BaHfGe2Cl (space group Cc, #9) (+2.4% [100] uniaxial strain) was studied in PET-MAD-S 1.6 (machine-learned potential), where its elastic strain energy equals 2.461 meV per atom and its uniaxial tensile stress (negative in compression) equals 1.301 GPa.
Within PBEsol, NbP (space group I4_1md, #109) (+1.6% [110] uniaxial strain) is found to have an elastic strain energy of 4.708 meV per atom and a uniaxial tensile stress (negative in compression) of 6.227 GPa.